adsorbate-free Si(001)-(2x1), band of the antisymmetric Si-Cl stretch of Cl bonded to Si (one mode per cell) at the reacting site after the step SiH2Cl2(g) → SiHCl2* + H* (at the two atoms of one dimer (bare Ge and bare Ge)), lateral cell size 2.4 nm² | GGA-PBEsol (remark: the product may have lower forms) | avg. bond length (stretching bonds): 2.055 Å
SiO$_{2}$(101) (α-cristobalite, 4.9 NH$_{2}$/nm²), band of the symmetric N-H stretch of weakly hydrogen-bonded NH2 bonded to Si (one mode per cell) at the reacting site before the step N-H* + SiMe3(NMe2) → N-SiMe3* + HNMe2, lateral cell size 1.6 nm² | rev-vdW-DF2 (remark: one of several forms of this termination) | avg. bond length (stretching bonds): 1.026 Å
hydroxylated m-HfO$_{2}$(001) with 7.6 bridging OH/nm², band of the O-H stretch of weakly hydrogen-bonded OH bonded to two Hf (2 modes per cell) at the reacting site after the step O-H* + HfCl4 → O-HfCl3* + HCl, lateral cell size 1.1 nm² | GGA-PBEsol (remark: the product may have lower forms) | avg. bond length (stretching bonds): 0.977 Å
Ge(110) surface with all other sites capped by H, band of the Ge-H stretch of GeH bonded to three Ge (2 modes per cell) at the reacting site after the step SiH3CH3(g) → SiH2CH3* + H* (at two bonded surface atoms (bare Ge and bare Ge)), lateral cell size 1.4 nm² | r2SCAN+rVV10 (remark: the product may have lower forms) | avg. bond length (stretching bonds): 1.546 Å | Cartesian interatomic force constant along the bond: 14.6 eV/Å²
β-Si3N4(0001) with 6.0 NH2 and 6.0 NH per nm², band of the antisymmetric N-H stretch of NH2 bonded to Mo (mixed with the antisymmetric N-H stretch of NH2 bonded to Si; one mode per cell) at the reacting site after the step N-MoF5* + NH3 → N-MoF4(NH2)* + HF (earlier: MoF6 binds at N-H and loses F as HF; one surface proton had also moved), 1.5 nm² cell | rev-vdW-DF2 (remark: the product may have lower forms) | avg. bond length (stretching bonds): 1.021 Å
bare (0001)-oriented Ru, band of the antisymmetric Si-C stretch of CH3 bonded to Ru and Si (one mode per cell) at the reacting site before the step Cl* + SiMe3* → SiMe3Cl (earlier: SiMe3Cl dissociates at its bond to Cl), lateral cell size 1.0 nm² | r2SCAN+rVV10 | avg. bond length (stretching bonds): 1.921 Å | Cartesian interatomic force constant along the bond: 9.5 eV/Å² | relative weight of the specified vibration in the band: 72 %
bare Mo(110), band of the antisymmetric C-H stretch of CH2 bonded to C and S (mixed with the antisymmetric C-H stretch of CH3 bonded to C; one mode per cell) at the reacting site after the step EtSH → SEt* + H* (EtSH dissociates at a bond to H), 1.1 nm² cell | GGA-PBEsol (remark: the product may have lower forms) | avg. bond length (stretching bonds): 1.102 Å
bare GaAs(110), band of the Ga-Cl stretch of Cl bonded to Ga (one mode per cell) at the reacting site after the step HfCl4 → HfCl3* + Cl*, 1.4 nm² cell | rev-vdW-DF2 (remark: the product may have lower forms) | avg. bond length (stretching bonds): 2.217 Å
bare α-Al2O3(0001), band of the antisymmetric Al-O stretch of O bonded to three Al and Hf (mixed with the skeletal bend at Al bonded to six O; one mode per cell) at the reacting site after the step HfCl4 → HfCl3* + Cl*, 1.4 nm² cell | GGA-PBEsol (remark: the product may have lower forms) | avg. bond length (stretching bonds): 1.794 Å